DFT results

RPBE on rescaled rev-vdW-DF2 geometries predicts that subsurface interstitial F under the Al-terminated θ-CuAl2(001) surface (the most weakly bound atom of an adsorbed layer of 5.5 F atoms/nm² (4 per cell), with the others left on the surface, most stable site up to 2.15 Å deep) (remark: the same calculation in rev-vdW-DF2 missed its lab check on pure metals) has a ΔE vs. F(ads) of 1.53 eV.